First-principles data

When NaPb2BiSe4 (sodium lead bismuth selenide) (#10) is calculated with r²SCAN+rVV10, the nearest neighbours (Na–Se) is 2.93 Å, the nearest neighbours (Bi–Se) is 2.94 Å and the nearest neighbours (Pb–Se) is 3.05 Å.
We ran r²SCAN+rVV10 on Cs4VS4 (cesium vanadium sulfide) (#137) and found that its nearest neighbours (V–S) is 2.23 Å and its nearest neighbours (Cs–S) is 3.52 Å.
When the La-In compound La3In (#194) is calculated with DFT (r2SCAN), the nearest neighbours (La–La) is 3.38 Å and the nearest neighbours (La–In) is 3.44 Å.
We ran r²SCAN+rVV10 on K2PtTeS (Imm2) and found that its nearest neighbours (Pt–S) is 2.41 Å, its nearest neighbours (Pt–Te) is 2.61 Å and its nearest neighbours (K–S) is 3.26 Å.
When LuKGeS3 (#11) is calculated with r²SCAN+rVV10, the nearest neighbours (Ge–S) is 2.31 Å, the nearest neighbours (Lu–S) is 2.63 Å and the nearest neighbours (K–S) is 3.17 Å.
When Y2Ta3Si4 (yttrium tantalum silicide) (#14) is calculated with DFT (r2SCAN), the nearest neighbours (Si–Si) is 2.47 Å, the nearest neighbours (Ta–Si) is 2.57 Å and the nearest neighbours (Y–Si) is 2.82 Å.
When K2SmTbO4 (potassium samarium terbium oxide) (#10) is calculated with DFT (r2SCAN), the nearest neighbours (Tb–O) is 2.32 Å, the nearest neighbours (Sm–O) is 2.36 Å and the nearest neighbours (K–O) is 2.79 Å.
When the Zr-Ti-Cu compound Zr3TiCu2 (#99) is calculated with DFT (r2SCAN), the nearest neighbours (Ti–Cu) is 2.63 Å and the nearest neighbours (Zr–Cu) is 2.85 Å.
When Rb3CuPd2F9 (rubidium copper palladium fluoride) (#12) is calculated with r²SCAN+U, the nearest neighbours (Cu–F) is 1.94 Å, the nearest neighbours (Pd–F) is 2.13 Å and the nearest neighbours (Rb–F) is 2.88 Å.
When the Ru-Ir compound Ru3Ir5 (#25) is calculated with DFT (r2SCAN), the nearest neighbours (Ru–Ru) is 2.65 Å, the nearest neighbours (Ru–Ir) is 2.67 Å and the nearest neighbours (Ir–Ir) is 2.68 Å.
We ran r²SCAN+rVV10 on La7AsS5 (Cmcm) and found that its nearest neighbours (La–S) is 2.82 Å and its nearest neighbours (La–As) is 3.00 Å.
When Cs3PmEr2S6 (C2/m) is calculated with r²SCAN+rVV10, the nearest neighbours (Er–S) is 2.74 Å, the nearest neighbours (Pm–S) is 2.83 Å and the nearest neighbours (Cs–S) is 3.42 Å.
When the Zr-In-Sn compound ZrInSn2 (#123) is calculated with DFT (r2SCAN), the nearest neighbours (Sn–Sn) is 2.97 Å and the nearest neighbours (Zr–In) is 3.09 Å.
When NiMnFeTe3 (nickel manganese iron telluride) (#11) is calculated with r²SCAN+rVV10, the nearest neighbours (Ni–Te) is 2.50 Å, the nearest neighbours (Fe–Te) is 2.60 Å and the nearest neighbours (Ni–Mn) is 2.68 Å.
We ran DFT (r2SCAN) on RhAsSe (Pca21) and found that its nearest neighbours (As–Se) is 2.43 Å and its nearest neighbours (Rh–As) is 2.45 Å.
We ran DFT (r2SCAN) on LiSrGaN2 (lithium strontium gallium nitride) (#12) and found that its nearest neighbours (Li–N) is 1.92 Å, its nearest neighbours (Ga–N) is 1.93 Å and its nearest neighbours (Sr–N) is 2.60 Å.
When Ac2(CN2)NCl (Cmmm) is calculated with DFT (r2SCAN), the nearest neighbours (C–N) is 1.23 Å, the nearest neighbours (Ac–N) is 2.44 Å and the nearest neighbours (Ac–Cl) is 3.26 Å.
We ran r²SCAN+U+rVV10 on CsBiCuBr6 (cesium bismuth copper bromide) (#1) and found that its nearest neighbours (Cu–Br) is 2.43 Å, its nearest neighbours (Bi–Br) is 2.72 Å and its nearest neighbours (Cs–Br) is 3.72 Å.
When Mg6BiSb (magnesium bismuth antimonide) (#38) is calculated with r²SCAN+rVV10, the nearest neighbours (Mg–Mg) is 2.94 Å, the nearest neighbours (Mg–Sb) is 2.96 Å and the nearest neighbours (Mg–Bi) is 3.08 Å.
We ran r²SCAN+rVV10 on CsYCoS3 (cesium yttrium cobalt sulfide) (#63) and found that its nearest neighbours (Co–S) is 2.28 Å, its nearest neighbours (Y–S) is 2.72 Å and its nearest neighbours (Cs–S) is 3.50 Å.
We ran r²SCAN+rVV10 on La2IrBr (lanthanum iridium bromide) (#166) and found that its nearest neighbours (La–Ir) is 2.86 Å and its nearest neighbours (La–Br) is 3.37 Å.
We ran DFT (r2SCAN) on the La-Rh-Ga compound La5Rh2Ga (#140) and found that its nearest neighbours (La–Rh) is 2.97 Å and its nearest neighbours (La–Ga) is 3.37 Å.
When the Sc-Mg-Au compound Sc5MgAu4 (#123) is calculated with DFT (r2SCAN), the nearest neighbours (Sc–Au) is 2.87 Å and the nearest neighbours (Sc–Mg) is 3.10 Å.
When SrCuScS3 (strontium copper scandium sulfide) (#63) is calculated with DFT (r2SCAN), the nearest neighbours (Cu–S) is 2.29 Å, the nearest neighbours (Sc–S) is 2.61 Å and the nearest neighbours (Sr–S) is 2.96 Å.
We ran DFT (r2SCAN) on Cm3AsS5Cl2 (#9) and found that its nearest neighbours (As–S) is 2.27 Å, its nearest neighbours (Cm–S) is 2.77 Å and its nearest neighbours (Cm–Cl) is 2.82 Å.
When Pb2SeS (#166) is calculated with r²SCAN+rVV10, the nearest neighbours (Pb–S) is 2.98 Å and the nearest neighbours (Pb–Se) is 3.06 Å.
We ran r²SCAN+rVV10 on Cs2NpBr6 (Fm-3m) and found that its nearest neighbours (Np–Br) is 2.76 Å and its nearest neighbours (Cs–Br) is 3.88 Å.
When C8H11Br3Ti (#2) is calculated with r²SCAN+rVV10, the nearest neighbours (C–H) is 1.08 Å, the nearest neighbours (C–C) is 1.41 Å, the nearest neighbours (Ti–C) is 2.31 Å and the nearest neighbours (Ti–Br) is 2.39 Å.
We ran DFT (r2SCAN) on the Ba-Ca-Cu compound BaCa3Cu (#221) and found that its nearest neighbours (Ca–Cu) is 2.92 Å and its nearest neighbours (Ba–Ca) is 4.13 Å.
When ScFeB2 (scandium iron boride) (#62) is calculated with DFT (r2SCAN), the nearest neighbours (B–B) is 1.72 Å, the nearest neighbours (Fe–B) is 2.11 Å and the nearest neighbours (Sc–B) is 2.45 Å.
We ran DFT (r2SCAN) on the Cu-Au compound Cu3Au4 (#12) and found that its nearest neighbours (Cu–Cu) is 2.62 Å, its nearest neighbours (Cu–Au) is 2.64 Å and its nearest neighbours (Au–Au) is 2.67 Å.
When CsNaMn2Br6 (cesium sodium manganese bromide) (#15) is calculated with r²SCAN+U+rVV10, the nearest neighbours (Mn–Br) is 2.46 Å, the nearest neighbours (Na–Br) is 2.92 Å and the nearest neighbours (Cs–Br) is 3.56 Å.